First-principles data

EuGe2-type CaSi2 (P-3m1) was studied in r²SCAN, where its resistivity–mean free path product along the worst axis equals 60.2 ×10⁻¹⁶ Ω m².
FeZr2S4 (Cm, #8) was studied in HSE06, where its calculated Eg equals 0.70 eV.
Within r²SCAN, CuZn3O(PO4)2 (C2/m, #12) is found to have a pressure derivative of the band gap of 6.1 meV/GPa, a calculated hydrostatic deformation potential of the gap (dE_g/dlnV) of -0.84 eV, a calculated change in the smallest direct energy gap per unit volumetric strain of -0.76 eV, a log-log slope of magnetic moment versus volume of -0.07 and a modulus of hydrostatic compression of 138 GPa.
Within r²SCAN, Y2SnGe2 (Cmmm) is found to have a Vzz at the Y nucleus of 3.97 ×10²¹ V/m², a ηQ(Y) of 0.33, a Vzz at the Sn nucleus of 15.9 ×10²¹ V/m², a ηQ(Sn) of 0.47, a Vzz at the Ge nucleus of -11.1 ×10²¹ V/m² and a ηQ(Ge) of 0.93.
Within r²SCAN, Ti6Sn2As (P-62m, #189) is found to have a titanium 3d occupation number per atom of 3.0, a band center ε_3d − EF of occupied Ti states of -1.47 eV, a tin 5s occupation number per atom of 1.4, a band center ε_5s − EF of occupied Sn states of -8.17 eV, a tin 5p occupation number per atom of 3.2 and a band center ε_5p − EF of occupied Sn states of -2.93 eV.
CaYPtSi3 (Imm2, #44) was studied in r²SCAN, where its bare Drude plasma energy equals 3.77 eV, its lowest unscreened intraband plasma energy over electric-field directions equals 3.55 eV, its energy of the lowest plasmon mode equals 14.36 eV, its fraction of incident sunlight absorbed by an opaque specimen equals 49 %, its VLT (10 nm film) equals 33 % and its spectral width of the indefinite-permittivity range equals 0.00 eV.
Cd(NH3)2Br2 (C2/m) was studied in r2SCAN+rVV10, where its Vzz at the Cd nucleus equals -17.8 ×10²¹ V/m², its ηQ(Cd) equals 0.06, its Vzz at the N nucleus equals -5.13 ×10²¹ V/m², its ηQ(N) equals 0.04, its N quadrupolar coupling constant CQ (absolute value) equals 2.53 MHz and its highest zero-field quadrupole resonance frequency of the N nuclei equals 1.93 MHz.
TaFe4Cu (F-43m) was studied in r²SCAN, where its position of the reflectivity dip equals 420 nm and its reflectance R(λ_dip) equals 49 %.
Experiment gives CdO (Fm-3m) an optical gap of 2.3 eV (direct). CdO (P63/mmc) was studied in r²SCAN, where its band gap Eg neglecting spin-orbit coupling (r2SCAN) equals 0.17 eV.
Within HSE06, CrSnO4 (I-4m2, #119) is found to have a largest sphere-integrated Cr moment magnitude of 1.86 μB and a largest sphere-integrated O moment magnitude of 0.13 μB.
C7H3Br2NO (P-1, #2) was studied in r2SCAN+rVV10, where its formation energy equals -0.02 eV/atom.
Within r2SCAN+U, Ra2CeTaO6 (C2/m, #12) is found to have a conduction-band effective mass along b of 0.62 m0, an electron effective mass along a direction 2° from [001] of 0.63 m0 and a mn* at 2° to the bc-plane normal of 1.1 m0.
Pd3Tl2S2 (R-3m, #166) was studied in r²SCAN, where its Drude plasma energy ħΩ_p equals 2.77 eV, its r.m.s. Fermi speed equals 3.54 ×10⁵ m/s, its interconnect figure of merit ρλ equals 25.7 ×10⁻¹⁶ Ω m², its smallest principal plasma frequency equals 2.60 eV, its highest plasma frequency ωp in any direction equals 2.85 eV and its resistivity–mean free path product along the best axis equals 25.5 ×10⁻¹⁶ Ω m².
Within r2SCAN+rVV10, CaLaY2Bi4 (P2/m) is found to have a single-crystal elastic constant C44 of 39.6 GPa, a single-crystal elastic constant C55 of 38.7 GPa, a single-crystal elastic constant C66 of 24.3 GPa, a single-crystal elastic constant C15 of -19.4 GPa, a single-crystal elastic constant C25 of 19.2 GPa and a single-crystal elastic constant C35 of -0.5 GPa.
SrLaCuO4 (I4mm) was studied in r²SCAN, where its mean Sr Bader volume equals 15.7 Å3, its mean La Bader volume equals 18.0 Å3, its mean Cu Bader volume equals 7.3 Å3 and its mean O Bader volume equals 12.7 Å3.
TlNbOI4 (C2) was studied in r2SCAN+rVV10, where its electron mass parallel to the c-axis equals 0.30 m0 and its conduction-band effective mass along b equals 1.4 m0.
BaGaBi (P63mc, #186) was studied in r2SCAN+rVV10, where its g(EF) equals 0.080 per eV per atom.
RbCu2Br2Cl (Cmcm, #63) was studied in r2SCAN+rVV10 shifted to the HSE06 gap, where its na(589 nm) equals 1.88, its refractive index at 589 nm for light polarized along b equals 1.87 and its refractive index along the c axis at 589 nm equals 1.90.
CaRhBi2 (Cmcm) was studied in r2SCAN+rVV10, where its absorptive part of the interband relative permittivity at 0.5 eV equals 55, its absorptive part of the interband relative permittivity at 0.75 eV equals 45, its absorptive part of the interband relative permittivity at 1 eV equals 24, its absorptive part of the interband relative permittivity at 1.25 eV equals 20, its absorptive part of the interband relative permittivity at 1.5 eV equals 18 and its absorptive part of the interband relative permittivity at 2 eV equals 16.
Within r²SCAN, ScNiRuZn (Pmmm, #47) is found to have a single-crystal elastic constant C44 of 76.0 GPa, a single-crystal elastic constant C55 of 103 GPa and a single-crystal elastic constant C66 of 71.8 GPa.
Within r2SCAN+U, mullite-type YMn2O5 is found to have a shear modulus μ of 90.3 GPa, a modulus of elasticity of 231 GPa, a Poisson's ratio of 0.28, a density of 5.28 g/cm3, a modulus of hydrostatic compression of 169 GPa and a Ranganathan–Ostoja-Starzewski anisotropy index of 0.36.
Within r²SCAN, NiPt2 (I4/mmm, #139) is found to have a reflectance at 450 nm of 67 %, a reflectance at 550 nm of 70 %, a reflectance at 633 nm of 71 % and a reflectance at 650 nm of 71 %.
FeIr2 (C2/m) was studied in r²SCAN, where its net magnetic moment μ equals 0.00 μ_B/atom.
Within HSE06, C5H5CuN3O6 (C2/c, #15) is found to have a calculated direct band gap of 3.74 eV.
Within r²SCAN, Y3Pt3Al (Cmcm, #63) is found to have a resistivity–mean free path product along the worst axis of 37.3 ×10⁻¹⁶ Ω m².
Within r2SCAN+rVV10, PbTe3 (Im-3m, #229) is found to have a Vzz at the Pb nucleus of 0.00 ×10²¹ V/m², a Vzz at the Te nucleus of -37.5 ×10²¹ V/m² and a ηQ(Te) of 0.00.
Within r²SCAN, Pd7Al2Sn (I4/mmm, #139) is found to have an average volume per atom of 16.0 A^3/atom.
Within r²SCAN, IrAuSn2 (P-3m1, #164) is found to have a colour parameter L* of 80, an a* (CIELAB colour) of -1, a b* (CIELAB color) of 2 and a C* value in CIELAB color space of 2.
Li6OsN4 (P42/nmc, #137) was studied in r²SCAN, where its shear modulus μ equals 66.1 GPa, its modulus of elasticity equals 159 GPa, its Poisson's ratio equals 0.20, its density equals 4.46 g/cm3, its modulus of hydrostatic compression equals 87.2 GPa and its Ranganathan–Ostoja-Starzewski anisotropy index equals 0.04.
NiPdCu2 (P4/mmm, #123) was studied in r²SCAN, where its bare Drude plasma energy equals 4.51 eV, its lowest unscreened intraband plasma energy over electric-field directions equals 4.45 eV, its −ε1/ε2 at 633 nm equals 0.64, its fraction of incident sunlight absorbed by an opaque specimen equals 32 %, its VLT (10 nm film) equals 25 % and its spectral width of the indefinite-permittivity range equals 0.00 eV.
Within r2SCAN+U shifted to the HSE06 gap, Tl3UF7 (Cm, #8) is found to have a long-wavelength refractive index of 1.73, a high-frequency relative permittivity of 2.98, a refractive index n (λ = 589 nm) of 1.76, an optical birefringence (λ → ∞) of 0.045, a birefringence at 589 nm of 0.051 and a reciprocal dispersive power of 35.
Mn2AuGa (P4/mmm) was studied in r²SCAN, where its single-crystal elastic constant C11 equals 163 GPa, its single-crystal elastic constant C12 equals 55.0 GPa, its single-crystal elastic constant C13 equals 93.8 GPa, its single-crystal elastic constant C33 equals 146 GPa, its single-crystal elastic constant C44 equals 73.8 GPa and its single-crystal elastic constant C66 equals 47.1 GPa.